crystal	space group	method	remark	theoretical band gap [eV]
ordered Cs0.5Rb0.5BBr4	P-3, no. 147	HSE06 hybrid DFT	-	5.97
Rb2NaDyCl6	Fm-3m	HSE06 hybrid DFT	4f levels left out	6.50
SbAsTe3	C2/m, no. 12	GW (G0W0 from HSE06)	-	0.56
CsNa2SbO4	I-42m	HSE06 hybrid DFT	-	4.26